First-principles data

We ran PBEsol on HSE06 geometries on the As–Cd complex (AsN–CdGa) in wurtzite GaN (P6_3mc, #186) (charge 0, spin 1/2, about Cs symmetry, nucleus: Ga with 3 N at 1.92 to 1.94 Å and 1 As at 2.27 Å, 2.27 Å from the atom with the most spin, mean of 2 alike) (remark: the isotropic part lacks core polarization) and found that its ⁶⁹Ga isotropic hyperfine coupling is -32.0 MHz and its anisotropic part (A∥ − a_iso)/2 of the ⁶⁹Ga hyperfine interaction is 2.21 MHz.